{"formula": "SrCuSeF", "sg": "P4/nmm", "case": "+1% uniaxial strain along [110]", "xc": "DFT-PBEsol", "lowest optical-branch frequency at the BZ center (negative for an imaginary mode) [1/cm]": 43.83}
{"formula": "GeCu2O4", "sg": "Fddd", "xc": "CHGNet 0.3.0 (machine-learned potential)", "lowest optical-branch frequency at the BZ center (negative for an imaginary mode) [1/cm]": 86.91}
{"formula": "Ga4BAs5", "sg": "I-4m2", "xc": "GFN1-xTB (tight binding)", "lowest optical-branch frequency at the BZ center (negative for an imaginary mode) [1/cm]": 43.64}
{"formula": "ε-Ti2N", "sg": "P4_2/mnm", "case": "-1.5% uniaxial strain along [110]", "xc": "GFN1-xTB (tight binding)", "lowest optical-branch frequency at the BZ center (negative for an imaginary mode) [1/cm]": -140.8}
{"formula": "Ca2CrO4", "sg": "I4/mmm", "xc": "DFT-PBEsol", "lowest optical-branch frequency at the BZ center (negative for an imaginary mode) [1/cm]": 144.2}
{"formula": "Na2CuBi", "sg": "Cmcm", "xc": "DFT-PBEsol", "lowest optical-branch frequency at the BZ center (negative for an imaginary mode) [1/cm]": 55.74}
{"formula": "Ta2W4Nb", "sg": "R-3m", "xc": "DFT-PBEsol", "lowest optical-branch frequency at the BZ center (negative for an imaginary mode) [1/cm]": 129.0, "ρab (phonon-limited, 300 K) [micro-ohm cm]": 5.408, "c-axis ρe-ph at 300 K [micro-ohm cm]": 5.710, "electron-phonon coupling strength λ": 0.229, "electron MFP at 300 K [nm]": 16.82}
{"formula": "HfTi2Au", "sg": "P4/mmm", "xc": "DFT-r2SCAN", "lowest optical-branch frequency at the BZ center (negative for an imaginary mode) [1/cm]": 77.55}
{"formula": "Al4NP3", "sg": "Amm2", "xc": "DFT-PBEsol", "lowest optical-branch frequency at the BZ center (negative for an imaginary mode) [1/cm]": 90.92}
{"formula": "GaAl3Sb3As", "sg": "Pm", "xc": "DFT (LDA)", "lowest optical-branch frequency at the BZ center (negative for an imaginary mode) [1/cm]": 45.37}
{"formula": "AgSbS", "sg": "C2/m", "case": "at 4.5 GPa", "xc": "DFT-r2SCAN", "lowest optical-branch frequency at the BZ center (negative for an imaginary mode) [1/cm]": 37.46}
{"formula": "MgMnC2O6", "sg": "R-3", "xc": "DFT-PBEsol", "lowest optical-branch frequency at the BZ center (negative for an imaginary mode) [1/cm]": 170.9}
{"formula": "CdPbF6", "sg": "R-3", "xc": "DFT-PBEsol", "lowest optical-branch frequency at the BZ center (negative for an imaginary mode) [1/cm]": -55.55, "relative permittivity εr (electronic contribution, averaged over directions)": 3.641, "long-wavelength index of refraction (isotropic average)": 1.908}
{"formula": "SrGeP2", "sg": "I-42d", "xc": "DFT-PBEsol", "lowest optical-branch frequency at the BZ center (negative for an imaginary mode) [1/cm]": 71.61}
{"formula": "La3Y3Li3Mg2Al", "sg": "Imm2", "case": "on the lattice of La3Y3Zn3Mg2Al", "xc": "DFT-PBEsol", "lowest optical-branch frequency at the BZ center (negative for an imaginary mode) [1/cm]": 43.83}
{"formula": "Sn3As2SeS5", "sg": "P1", "case": "-0.5% biaxial strain in the (010) plane", "xc": "DFT-PBEsol", "lowest optical-branch frequency at the BZ center (negative for an imaginary mode) [1/cm]": 37.43}